{"compound": "wurtzite AlN", "space_group": "P63mc", "system": "Ge on Al's site next to Y on Al's site, charge 0, spin 1/2, about C1 symmetry", "method": "r2SCAN on HSE06 geometries", "remark": "this charge is never the stable one", "net spin magnetization summed over all Al sites [electrons]": 0.13, "net spin magnetization summed over all Ge sites [electrons]": 0.27, "net spin magnetization summed over all N sites [electrons]": 0.48, "net spin magnetization summed over all Y sites [electrons]": 0.11}